Computed values

Task: estimate the r2SCAN result for C6H11NO2 (Pna21) (pressurized to 8 GPa).
Answer: effective mass of electrons 1.80 m_0

Task: estimate the r2SCAN+rVV10 result for C5OsSe5 (C2/c).
Answer: effective mass of electrons 1.85 m_0

Q: What does BLYP give for GaSiO3 (P-31m) (+0.75% shear strain between [1-100] and [0001])?
A: The effective mass of electrons is 0.35 m_0.

Q: What does rVV10 give for C6H6Al2F2O4 (P-1)?
A: The effective mass of electrons is 1.32 m_0.

Q: What does r2SCAN give for LiAg3HfTe4 (lithium silver hafnium telluride) (P-43m)?
A: The effective mass of electrons is 1.01 m_0.

Q: What does r2SCAN+D4 give for C4H4GaI3N2 (P-1) (-1.2% biaxial strain in the (010) plane) (remark: doubtful)?
A: The effective mass of electrons is 4.95 m_0.

Q: What does LDA give for Ag3SO4F (P-43m)?
A: The effective mass of electrons is 0.40 m_0.

Task: estimate the HSE06 result for AgAlGeS4 (I-4) (uniaxial strain ∥ [001]: -1%) (remark: doubtful).
Answer: effective mass of electrons 0.86 m_0

Q: What does HSE06 give for ZnSe (zinc selenide) (R3m)?
A: The effective mass of electrons is 0.13 m_0.
As measured, ZnSe (F-43m) has an electron mass of 0.16 m_e (298 K, density-of-states).

Q: What does N12-SX give for Rb3AgH4 (rubidium silver hydride) (Imm2)?
A: The effective mass of electrons is 0.77 m_0.

Task: estimate the r2SCAN result for La2TiN2S2 (I4/mmm) (remark: doubtful).
Answer: effective mass of electrons 0.28 m_0

Task: estimate the r2SCAN+rVV10 result for C26H10F4S4 (P21/c) (pressurized to 1.5 GPa).
Answer: effective mass of electrons 9.00 m_0

Q: What does rMS-RPBEl give for Li2InICl2 (I-42m)?
A: The effective mass of electrons is 0.92 m_0.

Q: What does PBEsol give for Ruddlesden-Popper Sr2SnO4 (I4/mmm) (pressurized to 3 GPa)?
A: The effective mass of electrons is 0.35 m_0.

Q: What does vdW-DF3-opt2 give for CSe2 (P42/mnm) (remark: doubtful)?
A: The effective mass of electrons is 0.93 m_0.

Task: estimate the LDA result for ordered Mg0.5Cd0.5S (P3m1) (biaxially strained by +2% in the (10-10) plane, cell otherwise fixed).
Answer: effective mass of electrons 0.18 m_0